Computed values

[GGA-PBEsol] Si(001)-(2×1) surface terminated with hydrogen except at the reaction site, band of the symmetric Si-H stretch of SiH3 bonded to Ge (one mode per cell) at the reacting site after the step SiH3Cl(g) → SiH3* + Cl* (at the two atoms of one dimer (bare Ge and bare Ge)), in-plane cell area of 2.4 nm² (remark: not checked against measurements; the product may have lower forms; rough, from few k-points): total in-plane IR intensity per cell (both components added) = 55 km/mol
[GGA-PBEsol] amorphous SiO2 with 4.1 OH per nm², band of the bend of OH bonded to Hf and Si (mixed with the torsion of OH bonded to Si; the lower in wavenumber of 2 such; one mode per cell) at the reacting site before the step O-H* + (O)2HfCl2* → (O)3HfCl* + HCl (earlier: HfCl4 binds at O-H and loses Cl as HCl, then the grafted group loses Cl as HCl to another O-H), 1.5 nm² cell (remark: not checked against measurements; one small patch, and a learned potential made the glass; less sure, as it couples to atoms that were held; rough, from few k-points): total in-plane IR intensity per cell (both components added) = 26 km/mol